1. InF3 bulk (R-3c), etch reaction InF3(s) + 2 CH3SH(g) → InF(SCH3)2(g) + 2 HF(g): ωB97M-V//r2SCAN+rVV10 (remark: only r2SCAN+rVV10 has a lab check's verdict) overall reaction energy per atom removed 2.67 eV
2. CrF3(01-12) at its fivefold site, reaction Cr* + 3 F* + CH4(g) → Cr vacancy + CrF2(CH3)(g) + HF(g) at a top Cr atom (originally bonded to 5 F), 1.27 nm² cell: RPBE//r2SCAN+rVV10 (remark: r2SCAN+rVV10 missed its lab check on which materials etch; includes a rearrangement of the surface; its electronic state is in doubt) overall reaction energy per atom removed 4.61 eV
3. glassy HfOF2, reaction Hf* + 4 F* + 2 Sn(acac)2(g) → Hf vacancy + HfF2(acac)2(g) + 2 SnF(acac)(g) at a top Hf atom (originally bonded to 6 F), periodic surface cell, 1.39 nm² in area: r2SCAN+rVV10 (remark: this method missed its lab check on which materials etch; one site of one small amorphous model) overall reaction energy per atom removed 1.92 eV
4. (110) CuCl, reaction Cu* + Cl* + iPrOH(g) → Cu vacancy + Cu(OiPr)(g) + HCl(g) at a top Cu atom (originally bonded to 3 Cl), periodic surface cell, 1.60 nm² in area: ωB97M-V//r2SCAN+rVV10 (remark: r2SCAN+rVV10 missed its lab check on which materials etch; the whole slab distorted, so it may not be the real surface) overall reaction energy per atom removed 4.17 eV
5. fluorinated monoclinic ZrO2(-111), with 18.0 F per nm², reaction Zr* + 4 F* + 3 C2H6(g) → Zr vacancy + ZrF(C2H5)3(g) + 3 HF(g) at a top Zr atom (originally bonded to 6 F; already out on the surface, 6.4 Å from its lattice site), in a rebuilt form of the surface, 1.33 nm² cell: RPBE//r2SCAN+rVV10 (remark: r2SCAN+rVV10 missed its lab check on which materials etch; the last uptake includes an O atom's return to its site; the surface has many rebuilt forms, and lower ones may exist; the surface is metastable, as it has a lower form) overall reaction energy per atom removed 8.58 eV
6. LaCl3 bulk (P63/m), etch reaction LaCl3(s) + H(Me2amd)(g) → LaCl2(Me2amd)(g) + HCl(g) (Me2amd = N,N'-dimethylacetamidinate): rev-vdW-DF2//r2SCAN+rVV10 (remark: only r2SCAN+rVV10 has a lab check's verdict) overall reaction energy per atom removed 3.31 eV
7. ZnF2(110) with one added ZnF2 unit, reaction Zn* + 2 F* + HCOOH(g) → ZnF(HCOO)(g) + HF(g) at the added Zn atom (originally bonded to 5 F), 1.65 nm² cell: RPBE//r2SCAN+rVV10 (remark: r2SCAN+rVV10 missed its lab check on which materials etch) overall reaction energy per atom removed 0.71 eV
8. HfF4(100), reaction Hf* + 4 F* + 4 NH3(g) → Hf vacancy + Hf(NH2)4(g) + 4 HF(g) at a top Hf atom (originally bonded to 6 F), 1.52 nm² cell: RPBE//r2SCAN+rVV10 (remark: r2SCAN+rVV10 missed its lab check on which materials etch) overall reaction energy per atom removed 5.83 eV
9. amorphous HfF4, reaction Hf* + 4 F* + 3 Si(CH3)3(OCH3)(g) → Hf vacancy + HfF(OCH3)3(g) + 3 SiF(CH3)3(g) at a top Hf atom (originally bonded to 6 F), 1.39 nm² cell: r2SCAN+rVV10 (remark: this method missed its lab check on which materials etch; one site of one small amorphous model) overall reaction energy per atom removed 2.67 eV
10. bulk GaF3 (R-3c), etch reaction GaF3(s) + 3 H2O(g) → Ga(OH)3(g) + 3 HF(g): RPBE//r2SCAN+rVV10 (remark: only r2SCAN+rVV10 has a lab check's verdict) overall reaction energy per atom removed 1.86 eV
11. SnF4(001), reaction Sn* + 4 F* + 4 CF3COOH(g) → Sn vacancy + Sn(CF3COO)4(g) + 4 HF(g) at a top Sn atom (originally bonded to 6 F), 1.65 nm² cell: RPBE//r2SCAN+rVV10 (remark: r2SCAN+rVV10 missed its lab check on which materials etch) overall reaction energy per atom removed 2.07 eV
12. ZrF4 bulk (C2/c), etch reaction ZrF4(s) + 2 H2O(g) → ZrF2(OH)2(g) + 2 HF(g): RPBE//r2SCAN+rVV10 (remark: only r2SCAN+rVV10 has a lab check's verdict) overall reaction energy per atom removed 1.54 eV
13. surface-fluorinated rutile-type SnO2(110) with an areal F density of 9.3 nm⁻², reaction Sn* + 4 F* + CF3COOH(g) → Sn vacancy + SnF3(CF3COO)(g) + HF(g) at a top Sn atom (originally bonded to 5 O and 1 F), periodic surface cell, 1.29 nm² in area: r2SCAN+rVV10 (remark: this method missed its lab check on which materials etch; sensitive to the slab's thickness) overall reaction energy per atom removed 5.87 eV
14. (101) facet of anatase TiO2, fluorinated with 10.3 F per nm², reaction Ti* + 4 F* + 4 HNMe2(g) → Ti vacancy + Ti(NMe2)4(g) + 4 HF(g) at a top Ti atom (originally bonded to 4 O and 2 F), periodic surface cell, 1.16 nm² in area: r2SCAN+rVV10 (remark: this method missed its lab check on which materials etch) overall reaction energy per atom removed 7.76 eV
15. (0001) LaF3, reaction La* + 3 F* + 2 CH3CN(g) → La vacancy + LaF3(CH3CN)2(g) at a top La atom (originally bonded to 9 F), periodic surface cell, 1.33 nm² in area: ωB97M-V//r2SCAN+rVV10 (remark: not checked against measurements) overall reaction energy per atom removed 4.88 eV
16. (10-14) CoCl2, reaction Co* + 2 Cl* + 2 N2H4(g) → Co vacancy + CoCl2(N2H4)2(g) at a top Co atom (originally bonded to 5 Cl), periodic surface cell, 1.49 nm² in area: HSE06-D3(BJ)//r2SCAN+rVV10 (remark: not checked against measurements; another spin state is close in energy) overall reaction energy per atom removed 0.52 eV
17. bulk MnCl2 (R-3m), etch reaction MnCl2(s) + HNMe2(g) → MnCl(NMe2)(g) + HCl(g): RPBE//r2SCAN+rVV10 (remark: only r2SCAN+rVV10 has a lab check's verdict) overall reaction energy per atom removed 2.10 eV
18. (111) SrF2, reaction Sr* + 2 F* + HI(g) → Sr vacancy + SrFI(g) + HF(g) at a top Sr atom (originally bonded to 7 F), periodic surface cell, 1.29 nm² in area: RPBE//r2SCAN+rVV10 (remark: r2SCAN+rVV10 missed its lab check on which materials etch) overall reaction energy per atom removed 4.67 eV
19. CuCl2 bulk (C2/m), etch reaction CuCl2(s) + 2 H2O(g) → Cu(OH)2(g) + 2 HCl(g): r2SCAN+rVV10 (remark: a structure isn't fully relaxed) overall reaction energy per atom removed 3.57 eV
20. α-AlF3(01-12), 5c site, reaction Al* + 3 F* + 2 Htfac(g) → Al vacancy + AlF(tfac)2(g) + 2 HF(g) (tfac = trifluoroacetylacetonate) at a top Al atom (originally bonded to 5 F), periodic surface cell, 1.92 nm² in area: HSE06-D3(BJ)//r2SCAN+rVV10 (remark: r2SCAN+rVV10 missed its lab check on which materials etch) overall reaction energy per atom removed 4.17 eV
21. adatom-bearing Fe(110), reaction Fe* + 2 HCl(g) + 2 N2H4(g) → FeCl2(N2H4)2(g) + H2(g) at the added Fe atom (originally bonded to 4 Fe), periodic surface cell, 1.44 nm² in area: rev-vdW-DF2//r2SCAN+rVV10 (remark: not checked against measurements) overall reaction energy per atom removed -2.09 eV
22. fluorinated α-Al2O3(0001) with 10.2×10¹⁴ F/cm², reaction Al* + 3 F* + en(g) → Al vacancy + AlF3(en)(g) (en = ethylenediamine) at a top Al atom (originally bonded to 3 F and 3 O), rebuilt surface, 1.37 nm² simulation cell: HSE06-D3(BJ)//r2SCAN+rVV10 (remark: not checked against measurements; the surface has many rebuilt forms, and lower ones may exist) overall reaction energy per atom removed 2.47 eV